Computed values

Calculations on C15H19ClN2OS in P-1 with r²SCAN+rVV10 yield a m*h (2° off [1−10]) of 34 m_0. With r²SCAN+rVV10, we obtain for C4H12N2O10Se2V2 in P2_1/c, No. 14 a b-axis hole mass mh,b of 1.7 m_0 and a c-axis hole mass mh,c of 4.5 m_0. Calculations on Hg3Ac2O6 in C2/m, No. 12 with DFT (r2SCAN) yield a hole band mass in a direction inclined at 2° to [001] of 1.3 m_0, a b-axis hole mass mh,b of 2.1 m_0 and a hole effective mass at 2 degrees from the direction perpendicular to the bc plane of 12 m_0. With r²SCAN+rVV10, we obtain for LaTl2CsCl6 in R3, No. 146 a hole effective mass in the ab plane of 2.4 m_0 and a c-axis hole mass mh,c of 7.5 m_0. Calculations on InAgLa2Se5 in Cmc2_1, No. 36 with r²SCAN+rVV10 yield a c-axis hole mass mh,c of 0.90 m_0, a b-axis hole mass mh,b of 1.3 m_0 and a m*h,a of 1.7 m_0. Calculations on WCrLa3O6S3 in P6_3/m, No. 176 with DFT (r2SCAN) yield a hole effective mass in the ab plane of 6.9 m_0 and a c-axis hole mass mh,c of 0.82 m_0. Calculations on Cu3Rb3As2 in R-3m, No. 166 with r²SCAN+rVV10 yield a hole effective mass in the ab plane of 1.8 m_0 and a c-axis hole mass mh,c of 0.81 m_0. Calculations on AlCo2O4 in Imma, No. 74 with r²SCAN+U yield a m*h,a of 4.2 m_0, a b-axis hole mass mh,b of 8.7 m_0 and a c-axis hole mass mh,c of 11 m_0. Calculations on K3NpSb2Se6 in C2/m with r²SCAN+rVV10 yield a mh* along [101] of 14 m_0. With r²SCAN+rVV10, we obtain for AlAuTe2 in I-42m, No. 121 a hole effective mass in the ab plane of 0.33 m_0 and a c-axis hole mass mh,c of 1.7 m_0. Calculations on VFeMg14O16 in Pmmm, No. 47 with r²SCAN+U yield a b-axis hole mass mh,b of 33 m_0 and a m*h,a of 41 m_0. Calculations on C8H16N4O2 in P2_1/c, No. 14 with r²SCAN+rVV10 yield a c-axis hole mass mh,c of 4.5 m_0, a b-axis hole mass mh,b of 5.7 m_0 and a hole effective mass along a* of 24 m_0. With r²SCAN+U, we obtain for CrAuF6 in R-3, No. 148 a hole effective mass in the ab plane of 5.3 m_0 and a c-axis hole mass mh,c of 4.6 m_0. With r²SCAN+rVV10, we obtain for KAs4O6At in P6/mmm, No. 191 a hole effective mass in the ab plane of 0.62 m_0 and a c-axis hole mass mh,c of 3.4 m_0. With r²SCAN+rVV10, we obtain for BiSb3Te3S3 in Cm a b-axis hole mass mh,b of 0.20 m_0, a m*h (22° off [101]) of 0.21 m_0 and a m*h (30° off [10−1]) of 0.37 m_0. With r²SCAN+U, we obtain for MgCoF4 in I41md a hole effective mass in the ab plane of 15 m_0 and a c-axis hole mass mh,c of 21 m_0. With DFT (r2SCAN), we obtain for CdGeO3 ilmenite in R-3 a hole effective mass in the ab plane of 3.6 m_0 and a c-axis hole mass mh,c of 2.3 m_0. Calculations on In3Na3TeS8 in R-3m, No. 166 with DFT (r2SCAN) yield a hole effective mass in the ab plane of 0.90 m_0 and a c-axis hole mass mh,c of 6.5 m_0. With DFT (r2SCAN), we obtain for RuZnLaBaO6 in P1, No. 1 a hole effective mass at 17° from the b axis of 3.7 m_0, a hole band mass in a direction inclined at 18° to [001] of 5.5 m_0 and a hole effective mass at 2 degrees from the direction perpendicular to the bc plane of 33 m_0. With r²SCAN+rVV10, we obtain for KFr4Br5 in I4/m, No. 87 a hole effective mass in the ab plane of 13 m_0 and a c-axis hole mass mh,c of 1.8 m_0. With r²SCAN+rVV10, we obtain for FrHS3 in P2_1, No. 4 a m*h,a of 1.3 m_0 and a b-axis hole mass mh,b of 8.2 m_0. With r²SCAN+U, we obtain for NiHo2B4O10 in P2_1/c, No. 14 a m*h (2° off [101]) of 3.9 m_0, a b-axis hole mass mh,b of 6.1 m_0 and an effective hole mass along a direction 23° from the a axis of 10 m_0. Calculations on SrBiTaO6 in P-31c with DFT (r2SCAN) yield a hole effective mass in the ab plane of 7.7 m_0 and a c-axis hole mass mh,c of 4.6 m_0. With DFT (r2SCAN), we obtain for MgSe2O7 in P-1, No. 2 a m*h (24° off [1−10]) of 7.4 m_0, a m*h (12° off [111]) of 13 m_0 and a m*h (9° off [11−1]) of 17 m_0. Calculations on Hg2KRb2F7 in I4/mmm, No. 139 with DFT (r2SCAN) yield a hole effective mass in the ab plane of 1.2 m_0. With DFT (r2SCAN), we obtain for SnEr3Li3S8 in R-3m, No. 166 a hole effective mass in the ab plane of 2.0 m_0 and a c-axis hole mass mh,c of 0.51 m_0. With DFT (r2SCAN), we obtain for PtFePbO6 in P-3, No. 147 a hole effective mass in the ab plane of 4.3 m_0 and a c-axis hole mass mh,c of 9.4 m_0. Calculations on ordered Sr0.375Ca0.625Te in R-3m, No. 166 with r²SCAN+rVV10 yield a hole effective mass in the ab plane of 0.62 m_0 and a c-axis hole mass mh,c of 0.61 m_0. Calculations on InGeSe in R-3m with r²SCAN+rVV10 yield a hole effective mass in the ab plane of 1.3 m_0 and a c-axis hole mass mh,c of 0.076 m_0. With r²SCAN+rVV10, we obtain for Sr4SiAs4 in P4_2/nmc, No. 137 a hole effective mass in the ab plane of 0.80 m_0 and a c-axis hole mass mh,c of 3.5 m_0. Calculations on AlMnKO4 in P2/m, No. 10 with r²SCAN+U yield a hole effective mass at 3 degrees from the direction perpendicular to the bc plane of 2.1 m_0, a hole band mass in a direction inclined at 3° to [001] of 4.6 m_0 and a b-axis hole mass mh,b of 8.6 m_0. Calculations on TcPbO4F in C2/m, No. 12 with r²SCAN+rVV10 yield a m*h (11° off [101]) of 1.2 m_0, a b-axis hole mass mh,b of 1.4 m_0 and a m*h (6° off [10−1]) of 1.6 m_0.